First-principles data

Pd5SnSi (P4/mmm) by SevenNet-0 (machine-learned potential) -> average volume per atom 16.1 Å3/atom
CaPd2Au4 intermetallic (I4/mmm, no. 139) by WC (remark: doubtful: it includes the strain energy of another functional's geometry) -> ΔEf -0.42 eV/atom
B3 aluminum monophosphide, (111) biaxial strain, ε = -1.5% by DFT (r2SCAN) -> ΔE vs. the undeformed cell 5.974 meV atom⁻¹, average in-plane stress (tensile positive) -3.164 GPa
rubidium sodium platinum fluoride RbNaPtF6 (P312, no. 149) by SevenNet-0 (machine-learned potential) -> frequency of the lowest Γ-point optical mode (negative values denote imaginary frequencies) 42.41 1/cm